[r2SCAN meta-GGA] Fe8AsS7 (space group No. 99), (001) facet: γ_surf = 0.0 J/m2